We ran rev-vdW-DF2 on rhombohedral InGa$_4$P$_5$ in No. 160 and found that its directional harmonic mean hole mass ⟨1/m$_h$*⟩⁻¹ is 0.213 m0.